DFT (PBEsol) predicts that SnGe3O8 [C2/m] (remark: doubtful) has an εs of 15.

DFT-LDA predicts that cubic Ba2TiSnO6 [Fm-3m] has an εs of 27.

DFT (PBE) predicts that tetragonal ScSi2TaO8 [I-4m2] has an εs of 14.

PBE+D3(BJ) gives triclinic TaNbBr5Cl3 [P1] (remark: doubtful) an εs of 7.

As measured, TiO2 (rutile, P42/mnm) has a static permittivity of 100 (ceramic). DFT (PBEsol) predicts that columbite TiO2 has an εs of 66.

r2SCAN meta-GGA gives Mg2Cd2CaZnO6 [Cm] an εs of 8.

DFT (PBE) predicts that BaSc2B2O7 [R32] has an εs of 7.

DFT (PBEsol) predicts that rhombohedral Li2TaNbO6 [R3] has an εs of 21.

r2SCAN meta-GGA gives triclinic InGa3AlBP6 [P1] an εs of 11.

DFT (PBEsol) predicts that trigonal Ca6As3BrCl2 [P31m] has an εs of 10.

In experiments on Li2TiO3 (β, monoclinic, C2/c), the static permittivity is 22.2 (ceramic, microwave frequency, sintered at 1250 C, not fully dense (3.183 g/cm3)). DFT (PBEsol) predicts that Li2TiO3 [C2/c] has an εs of 104.

DFT (PBE) predicts that trigonal Mg2CdZn3S3Se3 [P31m] has an εs of 9.

DFT (PBEsol) predicts that monoclinic Li3Al2GaO6 [C2/m] has an εs of 13.

DFT (PBEsol) gives In3AlGa2N6 [P31m] (remark: doubtful) an εs of 12.

DFT (PBE) predicts that cubic ordered Mg0.25Zn0.75Se [P-43m] has an εs of 10.

DFT (PBE) predicts that rhombohedral ScGaIn2O6 [R3] has an εs of 17.

DFT (PBE) predicts that tetragonal ordered Sn0.5Ge0.5O2 [I-4m2] (remark: doubtful) has an εs of 16.

DFT (PBEsol) predicts that tetragonal ordered Hf0.75Ti0.25O2 [I-42m] has an εs of 47.

DFT (PBEsol) gives hexagonal Mg2PBr [P-6m2] (remark: doubtful) an εs of 12.

DFT (PBEsol) predicts that monoclinic Ti3GeO8 [P2] has an εs of 48.

DFT (PBEsol) predicts that spinel ZnAl2Se4 has an εs of 13.

r²SCAN+D4 predicts that Rb2O6IBr [R3m] has an εs of 7.

As measured, CdF2 (Fm-3m) has a static permittivity of 8.49 (fluorite, 298 K). DFT (PBE) predicts that fluorite CdF2 has an εs of 10.

DFT (PBE) gives cubic ordered SrSe0.25S0.75 [Pm-3m] an εs of 12.